First-principles data

When an anatase TiO2 supercell of 16 formula units with 2 Ti replaced by Nd and 1 O vacancy (lowest-energy config. found, stress σ = 0, s.g. P1) is calculated with r2SCAN+rVV10 (remark: not checked against measurements; the anatase cell is partly reconstructed; functionals give different space groups), the maximum Ti displacement from the ideal position is 0.58 Å.